Simulation summary

When a Zn atom (bonded to 5 O at 2.01 to 2.25 Å) in amorphous In-Ga-Zn oxide (In:Ga:Zn = 5:1:3) (defect-free, quenched sample 3) is calculated with HSE06 on r²SCAN geometries (remark: such values missed their lab check; a learned potential made the glass), the ⁶⁷Zn NMR quadrupolar coupling parameter C_Q is -10.7 MHz.
We ran HSE06 on r²SCAN geometries on a Zn atom (bonded to 5 O at 1.96 to 2.32 Å) in amorphous In-Zn oxide (In:Zn = 1:2) (defect-free, quenched sample 1) (remark: such values missed their lab check; a learned potential made the glass) and found that its ⁶⁷Zn NMR quadrupolar coupling parameter C_Q is -20.4 MHz.